Fe2CoNi (space group P2/m), +1% uniaxial deformation along [010] by PBEsol => density of states N(E) averaged over approximately E_F ± 0.2 eV 0.974 states/eV per atom, average Fermi velocity 2.682 10⁵ m/s, spin polarisation in the vicinity of the Fermi level -61.18 %, largest single-site spin moment (m_max) 2.516 μB, strain energy per atom 0.356 meV atom⁻¹, applied uniaxial stress (σ > 0 for tension) 1.301 GPa
CdSiO2 (space group P-6m2) by rSCAN => density of states N(E) averaged over approximately E_F ± 0.2 eV 0.046 states/eV per atom